First-principles data

crystal; space group; theory; electronic DOS at the Fermi energy [per eV per atom]
La8P3Te4Se; R-3m; r2SCAN+rVV10; 0.39
MnSnO4; #119; r2SCAN+U; 0.017
NiRu2Ir9; #123; DFT-r2SCAN; 0.85
Ag2GaS3; #9; DFT-r2SCAN; 0.62
SrLaPd4Si4; #123; DFT-r2SCAN; 0.53
MgPd15Bi4; #123; DFT-r2SCAN; 0.42
Cu4FeSe4; I-42m; DFT-r2SCAN; 0.30
Cs3Co2Cl8; #166; r2SCAN+U+rVV10; 0.64
La5FePb3; #193; DFT-r2SCAN; 0.43
Ta4Mo2Ga3C3; #15; DFT-r2SCAN; 0.41
ThZnGe2; #139; DFT-r2SCAN; 0.12
Mg2ZnSi2; P-1; DFT-r2SCAN; 0.18
BaRhSi2; #63; DFT-r2SCAN; 0.36
Hf2AuC; #166; DFT-r2SCAN; 0.47
Ba2InSn2; C2/m; DFT-r2SCAN; 0.17
Ti2NiP; P21/m; DFT-r2SCAN; 0.61